Simulation summary

a single Os adatom on Pt(100) was studied in r2SCAN+rVV10, where its d_min(adatom–Pt) at the saddle point of the lowest-energy hopping path equals 2.37 Å, its adatom height at the transition state of the easiest hop, relative to the clean surface's outermost atom equals 1.80 Å, its q_Bader at the saddle point of the easiest hop equals 0.42 e and its size of the adatom's Hirshfeld spin moment at the activated state of the easiest hop equals 2.96 Bohr magnetons.